First-principles data

LAK on r2SCAN geometries gives β-Ga2O3 (C2/m) with Nb on 8.33% of the Ga sites (3.2×10²¹ cm⁻³) (periodic array of neutral dopants, site beside 6 O, at the undoped r2SCAN lattice, site symmetry m, no spin-orbit coupling) (remark: not checked against measurements; dopant states pin the Fermi level, so the carrier count is an estimate) a total spin moment per impurity of 1.9 μB, a magnetic moment of the niobium atom of 1.46 μB and a magnetic moment on the atoms neighboring Nb of 0.05 μB.